Simulation summary

- Cd2As2O5 (P-3m1): PBE+D3(BJ) calculated energy band gap 0.00 eV
- Ca2MgH4Bi2O10 (P-1): HSE06@PBE calculated energy band gap 3.02 eV
- Cd5 Hg1 S3 Te3 (P3m1, #156): DFT-HSE06 calculated energy band gap 0.44 eV
- Au1 Cu2 I3 (P3m1, #156), +1.2% strain applied along the [11-20] axis: GLLB-SC calculated energy band gap 1.39 eV